According to DFT-r2SCAN, LaNdAl2O6 [R32] has a B$_0$ of 205 GPa.
According to r²SCAN+rVV10, Pd$_2$RhTh [Cmcm] has a magnetization M of 0.00 Bohr magnetons per atom.